Computed values

1. YIn2Ga3N6 [P31m]: rev-vdW-DF2 (remark: doubtful: it includes the strain energy of another functional's geometry) energy of mixing ΔE_mix (reference states: InGaN2 and YGaN2, both in space group P3m1) -3.311 meV per atom